DFT results

Crystal & Symmetry & Case & Theory & Remark & Result \\
\hline
VSe & P6₃/mmc & uniaxial strain ε = +2.4% along [11̄00] & r2SCAN meta-GGA & not the ground state & density of states within about 0.2 eV of the Fermi level 0.090 states/eV per atom; spin polarisation near the Fermi level 32.78 %; largest spin moment on one atom 2.718 μB; energy relative to the unstrained cell 3.557 meV/atom; uniaxial stress, positive in tension 2.476 GPa \\
VReSe3Te & Pm & -3% biaxial strain in the (001) plane & r2SCAN+D3(BJ) & - & density of states within about 0.2 eV of the Fermi level 0.306 states/eV per atom; energy relative to the unstrained cell 23.97 meV/atom; mean in-plane stress, positive in tension -6.223 GPa \\
Y₃Rh₂NiIn₃ & P6̄2m & - & r2SCAN meta-GGA & doubtful & density of states within about 0.2 eV of the Fermi level 0.541 states/eV per atom \\
Fe₆IrAl & R3̄m & - & PBEsol+SOC & - & density of states within about 0.2 eV of the Fermi level 0.802 states/eV per atom; largest spin moment on one atom 2.521 μB; largest orbital moment on one atom, in size 0.118 μB \\
VNiSi₃ & Cmmm & - & DFT (PBEsol) & - & density of states within about 0.2 eV of the Fermi level 0.552 states/eV per atom; spin polarisation near the Fermi level 46.39 %; largest spin moment on one atom 1.016 μB \\
rock-salt HfN & Fm3̄m & - & WC & - & density of states within about 0.2 eV of the Fermi level 0.304 states/eV per atom; mean Fermi velocity 10.86 10⁵ m/s \\
PtSn₄ & Ccce & +1% strain along [100], no Poisson relaxation & r2SCAN meta-GGA & - & density of states within about 0.2 eV of the Fermi level 0.280 states/eV per atom; energy relative to the unstrained cell 1.031 meV/atom; uniaxial stress, positive in tension 1.298 GPa \\
Ba₂ScN₄ & I4/mmm & - & BLYP & - & density of states within about 0.2 eV of the Fermi level 1.056 states/eV per atom \\
La₃NiAl₃Ge₂ & P6̄2m & - & DFT (PBEsol) & - & density of states within about 0.2 eV of the Fermi level 0.557 states/eV per atom \\
NiCu₂ & Cmmm & keeping the NiAu₂ lattice & DFT (PBEsol) & - & density of states within about 0.2 eV of the Fermi level 1.173 states/eV per atom \\
MgRh₄Al₃ & Cmmm & (001) biaxial strain, ε = +0.5% & r2SCAN meta-GGA & - & density of states within about 0.2 eV of the Fermi level 0.173 states/eV per atom; energy relative to the unstrained cell 0.705 meV/atom; mean in-plane stress, positive in tension 1.857 GPa \\
HfVRuNi & P4mm & on the lattice of HfTiRuNi & DFT-LDA & - & density of states within about 0.2 eV of the Fermi level 1.280 states/eV per atom; mean Fermi velocity 1.914 10⁵ m/s; largest spin moment on one atom 0.000 μB \\
La₂Ir₃PdSi₄ & P4̄m2 & - & DFT (PBEsol) & - & density of states within about 0.2 eV of the Fermi level 0.612 states/eV per atom; shear modulus (Hill average) 49.95 GPa; Young's modulus (Hill average) 136.3 GPa; elastic constant C11 238.9 GPa; elastic constant C12 112.4 GPa; elastic constant C13 140.6 GPa \\
AgAuS₂ & C2/m & (010) biaxial strain, ε = +1.5% & r2SCAN+D3(BJ) & - & density of states within about 0.2 eV of the Fermi level 0.084 states/eV per atom; energy relative to the unstrained cell 1.824 meV/atom; mean in-plane stress, positive in tension 1.017 GPa \\
Ba₂SrScO₆ & Fm3̄m & at a pressure of 4 GPa & DFT (PBEsol) & - & density of states within about 0.2 eV of the Fermi level 1.417 states/eV per atom \\
Fe₂Co₅Ni & I4/mmm & uniaxial strain ε = -2% along [001] & r2SCAN meta-GGA & - & density of states within about 0.2 eV of the Fermi level 0.576 states/eV per atom; spin polarisation near the Fermi level -58.46 %; largest spin moment on one atom 2.946 μB; orbital moment of the most magnetic element 0.052 μB; energy relative to the unstrained cell 1.546 meV/atom; uniaxial stress, positive in tension -2.041 GPa \\
ErRhIn₅ & P4/mmm & - & MS1 & - & density of states within about 0.2 eV of the Fermi level 0.900 states/eV per atom; spin polarisation near the Fermi level -69.29 %; largest spin moment on one atom 2.517 μB \\
WAu₃ & Pmmn & uniaxial strain ε = +1.5% along [010] & HSE06 hybrid DFT & - & density of states within about 0.2 eV of the Fermi level 0.799 states/eV per atom; energy relative to the unstrained cell 1.085 meV/atom; uniaxial stress, positive in tension 1.360 GPa \\
Ta₃VCo₂ & Fmm2 & +1.5% strain along [001], no Poisson relaxation & r2SCAN+SOC & - & density of states within about 0.2 eV of the Fermi level 0.915 states/eV per atom \\
Ti₂IrPtNi₂Al₂ & P4̄m2 & - & DFT (PBEsol) & - & density of states within about 0.2 eV of the Fermi level 0.827 states/eV per atom \\
Ta₃MoC₄ & Pm3̄m & - & HSE06 hybrid DFT & - & density of states within about 0.2 eV of the Fermi level 0.309 states/eV per atom \\
Hf₆CuTeSe & P6̄ & - & r2SCAN+SOC & - & density of states within about 0.2 eV of the Fermi level 0.464 states/eV per atom \\
TiSe₂ & P6₃/mmc & - & DFT-LDA & - & density of states within about 0.2 eV of the Fermi level 0.408 states/eV per atom \\
Tl2InBi3 & P4/mmm & - & optB88-vdW & - & density of states within about 0.2 eV of the Fermi level 0.512 states/eV per atom \\